tetragonal NbTa$_2$C$_3$ (#139) | r2SCAN meta-GGA | electronic density of states near the Fermi level (within about 0.2 eV) 0.269 states/eV per atom | Voigt–Reuss–Hill shear modulus 235.3 GPa | Hill Young's modulus E$_H$ 570.1 GPa | elastic stiffness coefficient c$_{11}$ 636.4 GPa | elastic stiffness coefficient c$_{12}$ 240.2 GPa | elastic stiffness coefficient c$_{13}$ 119.4 GPa
C54 TiSi2 (Fddd), at 8 GPa | WC | electronic density of states near the Fermi level (within about 0.2 eV) 0.354 states/eV per atom